Simulation summary

According to LAK on r2SCAN geometries, an O atom (bonded to 1 In, 1 Ga and 1 Zn; 2.53 Å from the defect) at an O vacancy holding two H (charge 0; as two H on metals; the missing O was bonded to 1 In, 1 Ga and 2 Zn; nearest metals Ga at 1.8 Å, Zn at 2.0 Å, In at 2.2 Å, Zn at 2.3 Å and In at 3.6 Å) in a-InGaZnO4 model prepared by cooling at 270 K/ps (remark: such values missed their lab check; a learned potential made the glass; the sign means little, as η is near 1) has an oxygen-17 quadrupolar coupling C_Q of -4.27 MHz.